DFT results

* PtNiGe2 in Pmc21, (010) surface plane, 18.2 Å film: PBEsol electron work function 4.69 eV